Computed values

At the r2SCAN level, Rh6SrGeAs3 (#187) shows a nearest neighbours (Rh–As) of 2.47 Å, a nearest neighbours (Rh–Ge) of 2.52 Å and a nearest neighbours (Sr–As) of 3.07 Å.
At the r2SCAN level, Cu2GdTlF8 (#97) shows a nearest neighbours (Cu–F) of 1.89 Å, a nearest neighbours (Gd–F) of 2.32 Å and a nearest neighbours (Tl–F) of 2.76 Å.
According to r2SCAN, monoclinic K3Fe(CN)6 (P21/c) has a nearest neighbours (C–N) of 1.16 Å, a nearest neighbours (Fe–C) of 1.91 Å and a nearest neighbours (K–N) of 2.78 Å.
At the r2SCAN+U level, Mn7CuLa8O24 (#123) shows a nearest neighbours (Mn–O) of 1.88 Å, a nearest neighbours (Cu–O) of 1.97 Å and a nearest neighbours (La–O) of 2.72 Å.
According to r2SCAN, Pd4ZrCa3 (#123) has a nearest neighbours (Zr–Pd) of 2.82 Å and a nearest neighbours (Ca–Pd) of 3.01 Å.
At the r2SCAN+rVV10 level, Co(IO3)2·4H2O (#14) shows a nearest neighbours (H–O) of 0.98 Å, a nearest neighbours (I–O) of 1.81 Å and a nearest neighbours (Co–O) of 2.00 Å.
At the r2SCAN level, Sc6Si5 (#72) shows a nearest neighbours (Sc–Si) of 2.62 Å.
According to r2SCAN, Sn3Au2Sr2 (#63) has a nearest neighbours (Au–Sn) of 2.77 Å and a nearest neighbours (Sr–Sn) of 3.35 Å.
According to r2SCAN, Au2PdCa8 (#12) has a nearest neighbours (Ca–Au) of 3.01 Å and a nearest neighbours (Ca–Pd) of 3.02 Å.
At the r2SCAN level, Ga2Ir2Mg (#127) shows a nearest neighbours (Ir–Ga) of 2.53 Å and a nearest neighbours (Mg–Ir) of 2.75 Å.
According to r2SCAN, FeMnTiGe (#216) has a nearest neighbours (Mn–Ge) of 2.61 Å, a nearest neighbours (Ti–Fe) of 2.61 Å and a nearest neighbours (Ti–Mn) of 2.61 Å.
According to r2SCAN+U+rVV10, Ce2NiF10·8H2O (#14) has a nearest neighbours (O–H) of 0.97 Å, a nearest neighbours (H–F) of 1.65 Å, a nearest neighbours (Ni–O) of 2.04 Å and a nearest neighbours (Ce–F) of 2.19 Å.
At the r2SCAN level, Al3Ta4Zr2C3 (#15) shows a nearest neighbours (Ta–C) of 2.14 Å, a nearest neighbours (Zr–C) of 2.35 Å and a nearest neighbours (Al–Al) of 2.76 Å.
According to r2SCAN, Cu4Mg7Ca3 (#12) has a nearest neighbours (Mg–Cu) of 2.69 Å and a nearest neighbours (Ca–Cu) of 3.09 Å.
According to r2SCAN, Zn17NbSc (#160) has a nearest neighbours (Zn–Zn) of 2.45 Å, a nearest neighbours (Nb–Zn) of 2.85 Å and a nearest neighbours (Sc–Zn) of 3.03 Å.
At the r2SCAN level, Mn2Ca2C3 (#12) shows a nearest neighbours (Mn–C) of 1.79 Å and a nearest neighbours (Ca–C) of 2.51 Å.
According to r2SCAN, Sn2Ir3Sr (#191) has a nearest neighbours (Ir–Sn) of 2.66 Å and a nearest neighbours (Sr–Sn) of 3.39 Å.
At the r2SCAN level, Cu2YKAs2 (#164) shows a nearest neighbours (Cu–As) of 2.39 Å, a nearest neighbours (Y–As) of 3.02 Å and a nearest neighbours (K–Cu) of 3.48 Å.
According to r2SCAN+U, Cs2RbPuCl6 (P21/c) has a nearest neighbours (Pu–Cl) of 2.72 Å, a nearest neighbours (Rb–Cl) of 3.19 Å and a nearest neighbours (Cs–Cl) of 3.50 Å.
At the r2SCAN level, Mg2Pd5As2 (P4/mmm) shows a nearest neighbours (As–As) of 2.37 Å, a nearest neighbours (Pd–As) of 2.41 Å, a nearest neighbours (Mg–Pd) of 2.81 Å and a nearest neighbours (Pd–Pd) of 2.81 Å.
According to r2SCAN, GaFeY2 (#123) has a nearest neighbours (Y–Fe) of 3.03 Å and a nearest neighbours (Y–Ga) of 3.09 Å.
At the r2SCAN level, Rh9Co2Fe (#123) shows a nearest neighbours (Co–Rh) of 2.65 Å, a nearest neighbours (Rh–Rh) of 2.65 Å and a nearest neighbours (Fe–Rh) of 2.66 Å.
According to r2SCAN+U+rVV10, NaLiCo2Cl6 (C2/c) has a nearest neighbours (Co–Cl) of 2.24 Å, a nearest neighbours (Li–Cl) of 2.47 Å and a nearest neighbours (Na–Cl) of 2.70 Å.
At the r2SCAN level, PdGaSn (Pnma) shows a nearest neighbours (Pd–Ga) of 2.57 Å and a nearest neighbours (Pd–Sn) of 2.72 Å.